Calculated properties

Nb (space group Im-3m, cubic), Mg_Nb defect | GGA-PBEsol (remark: this method makes the host too soft in shear; this method missed its lab check) | strain derivative of the formation energy under tensile biaxial strain in the (110) plane: -9 meV/% | dE_f/dε (uniaxial stress ∥ [100], tensile ε > 0): -6 meV/%